Simulation summary

According to LDA, Lu₂AlGaB₈ (Amm2, orthorhombic) (remark: doubtful: it includes the strain energy of another functional's geometry) has a mixing enthalpy with respect to Cmmm LuAlB₄ and Cmmm LuGaB₄ of 0.716 meV atom⁻¹.